Calculated properties

| crystal | symmetry | case | method | remark | result |
|---|---|---|---|---|---|
| WTaN | #129 | neutral missing N atom, N-rich limit | r2SCAN | - | formation energy 3.25 eV |
| In2CdCo | #136 | - | r2SCAN+rVV10 | the magnetic order is undecided | largest local moment 0.57 μ_B; magnetisation μ0M 0.00 T; Fermi-level spin polarization magnitude 0.00 %; E(lowest non-FM order) − E(FM) -2 meV per magnetic atom |
| Au2InGa | P21/m | (012) surface | r2SCAN | - | workfunction 4.38 eV |
| MnV6Si (2 1 1) | #200 | - | r2SCAN | - | workfunction 4.13 eV |
| Ga2BaO4 | #14 | - | r2SCAN | - | ΔHf -2.45 eV per atom |
| AlCo4Fe3 | #229 | neutral missing Co atom, Co-rich limit | r2SCAN | - | formation energy 1.97 eV |
| La2Ni3Ir | R-3m | (01-12) surface, no spin | r2SCAN | - | specific surface energy 1.20 J m-2 |
| AgPSe | Pnma | - | r2SCAN | - | volume per atom 22.8 A^3/atom |
| NiZrSi2 | #63 | - | r2SCAN | - | mean formation energy of a set of vacancies 1.27 eV |
| PdBa4 | #10 | - | r2SCAN+rVV10 | - | calculated band gap 0.00 eV |
| RbCu3S2 | P-3m1 | - | the study of doping limits (r2SCAN+rVV10, against HSE06's band edges) | - | VBM-referenced Fermi energy at the hole-doping limit -0.11 eV; CBM energy minus n-type Fermi-level pinning energy 0.48 eV |
| YHf3 | Pm-3m | (221) surface | r2SCAN | - | workfunction 3.43 eV |
| ZnNaGe (0 1 1) | #44 | sites: 1 | RPA, on RPBE's structures | relaxed again to a volume 11% larger than its try's | adsorption energy ΔE_ads of H at the random-phase approximation (RPA) level -0.39 eV |
| Cd2Si2AsP3 | #5 | - | r2SCAN+rVV10 | - | G 40 GPa; Young's modulus 103 GPa |
| Cr5O12 | Pbcn | (100) surface | r2SCAN+U | - | E_ads(H2O) on a metal or metalloid ion -1.59 eV; E_ads(NH3) on a metal or metalloid ion -2.06 eV; cation-site adsorption energy of H2O relative to that of NH3 0.47 eV |
| In2SnBi | P4mm | - | RPBE | relaxed again to a volume 9% larger than its try's | CO adsorption energy (RPBE) -0.01 eV |
| MgHgZn2Se4 | I-42m | - | r2SCAN | - | ΔHf -0.84 eV per atom |
| GaCu3Li2 (02-21) | #166 | - | r2SCAN | - | workfunction 3.92 eV |
| InZr3N | #63 | isolated Nb solute atom | LDA | - | ΔH_sol(Nb) 0.42 eV; dissolution energy of niobium at saturation 0.42 eV; relaxation volume of the Nb solute -3.7 Å³ |
| ThIr | Cmcm | - | r2SCAN | - | square root of the Fermi-surface average of v_F² 6.96 10⁵ m/s; plasma frequency ωp along a 5.68 eV; plasma energy along the b direction 4.96 eV; ħω_p,c 6.27 eV |
| Sn4Na15 (1 1 0) | #220 | - | r2SCAN | on the second side of (110), with the saddle 0.58 eV below the gas | DFT-r2SCAN reaction barrier for H2O dissociation starting from the free molecule and clean surface 0.00 eV |
| AlAu2Pd8 (5 1 -1) | #12 | - | r2SCAN | - | workfunction 5.13 eV |
| Ga7Sr2Ge | #99 | - | r2SCAN+rVV10 | - | volume per atom 20.9 A^3/atom |
| WGdO4Cl | #12 | - | r2SCAN+U | the magnetic order is undecided | largest local moment 6.88 μ_B; magnetisation μ0M 0.00 T; E(lowest non-FM order) − E(FM) 0.0 meV per magnetic atom |